Computed values

When Hf4 La1 Se8 (R-3m) is calculated with r²SCAN+rVV10, the N_5d(EF) of La in states/(eV·La atom) is 0.34, the N_4f(EF) of La in states/(eV·La atom) is 0.14, the N_5d(EF) of Hf in states/(eV·Hf atom) is 0.66 and the N_4p(EF) of Se in states/(eV·Se atom) is 0.079.
When KCdAsO4 (R-3) is calculated with r2SCAN, the per-atom electron population of the occupied As(4p) states is 1.2, the VBM-referenced center of mass of the occupied As 4p partial DOS is -4.01 eV, the per-atom electron population of the occupied O(2p) states is 5.1 and the VBM-referenced center of mass of the occupied O 2p partial DOS is -1.90 eV.